First-principles data

Crystal & Symmetry & Case & Theory & Remark & Result \\
\hline
Pd1 V1 & P4/nmm, #129 & - & r2SCAN & - & V/N 14.1 Å3/atom \\
Bi2 Ge1 Mn1 S6 & R3, #146 & Sb$_{\mathrm{Bi}}$ (site 1 of 2), 1 in every 6 substituted & r2SCAN & not the ground state; doubtful: the cells may be in different spin or electronic states, so their differences needn't come from the stated change & change in cell volume per atom -1.125 % \\